formula & symmetry & case & theory & remark & net spin moment of the cell [μB] & largest spin moment on one atom [μB] \\
\hline
wurtzite MgTe & P63mc & Ti substituting for Mg, 1 in 24 & GGA-PBEsol & - & 2 & 1.594 \\
Ag2Al2STe3 & C2 & Sb substituting for S, 1 in 6 & AM05 & doubtful: the moment doesn't fit the electron count, so bands are partly filled on this k-mesh & 0.636 & 0.117 \\
AsNbO4 & P21 & neutral As interstitial, 24-atom cell & TASK & - & 1 & 0.415 \\
InGa$_{3}$Al$_{2}$As$_{6}$ & P1, No. 1 & neutral vacant arsenic site (site 6 of 6), 24-site supercell & HSE & doubtful & 0.000 & 0.000 \\